a-HfO2 (6.7 OH/nm²), reaction O-H* + MoCl5 → O-MoCl4* + HCl at a full inhibitor layer of trimethoxy(propyl)silane (bound by Si(nPr)(OMe)3 + H* → SiC5H13O2* + CH4O; 2.5 per nm²), at a gas pressure of 10 Pa, in a 1.19 nm² simulation cell | transition-state theory on r2SCAN+rVV10 (remark: not checked against measurements; from a constrained structure, not a true saddle; one patch of a glass that a learned potential made; other bonds change too; the true top may be higher; with estimated vibrations) | base-10 logarithm of the per-site net rate in s⁻¹ at 250 °C, assuming no competing reactions -11.0 | base-10 logarithm of the per-site net rate in s⁻¹ at 400 °C, assuming no competing reactions -9.0 | base-10 logarithm of the per-site net rate in s⁻¹ at 550 °C, assuming no competing reactions -7.7
TiN(111), with a full layer of NH in the places of the next N, reaction Ru(dmbd)(CO)3 → Ru(dmbd)(CO)2* + CO (Ru(dmbd)(CO)3 = tricarbonyl(2,3-dimethylbutadiene)ruthenium), 0.93 nm² cell, gas at 10 Pa | transition-state theory on r2SCAN+rVV10 (remark: this method missed its lab check on sticking probabilities; a product has no bond to the surface, and might desorb; the saddle may be that of another motion) | decadic logarithm of the reverse reaction rate constant, k in s⁻¹, at 250 °C 9.8